DFT results

According to DFT (r2SCAN), Ag2Al (Immm) has a density of states within about 0.4 eV of the Fermi level of 0.229 states/eV per atom. According to DFT (r2SCAN), In2STe2 (Imm2) has a calculated smallest direct gap of 1.506 eV. At the MACE-MPA-0 (machine-learned potential) level, Ca2Ni6GaC (R-3m) shows a shear modulus (Hill average) of 45.37 GPa, a Young's modulus (Hill average) of 119.2 GPa, an elastic constant C11 of 166.0 GPa, an elastic constant C12 of 73.38 GPa, an elastic constant C13 of 82.27 GPa and an elastic constant C33 of 151.0 GPa. At the DFT (r2SCAN) level, Nb2PtNiCu2Al2 (P-4m2) shows a density of states within about 0.2 eV of the Fermi level of 0.494 states/eV per atom, a shear modulus (Hill average) of 44.89 GPa, a Young's modulus (Hill average) of 124.7 GPa, an elastic constant C11 of 265.6 GPa, an elastic constant C12 of 117.1 GPa and an elastic constant C13 of 175.2 GPa. According to AM05, HfZr2SiO8 (Pmmn) (remark: doubtful) has a mean electron mass of 1.00 electron masses. According to DFT (r2SCAN), GaHfZr2N4 (P2/m) has an elastic Debye temperature of 552.6 K. In experiments on Bi2Te3 (R-3m), the hole mass is 0.21 m_e (300 K). According to rev-vdW-DF2, Bi2Te3 (C2) (remark: doubtful: the gap is so narrow that the bands may be inverted) has a hole mass (harmonic mean over directions) of 0.150 m_e. At the r2SCAN+D3(BJ) level, Ag2TeBr6 (R-3) (R-3 configuration, 33% heteroatomic pairs) shows a density of states within about 0.4 eV of the Fermi level of 0.783 states/eV per atom and an energy relative to the R-3 order with 67% unlike pairs of 212.7 meV/atom.